1. Ba4Hf3O12Ti (P4/mmm, #123): DFT-r2SCAN bulk modulus B 172 GPa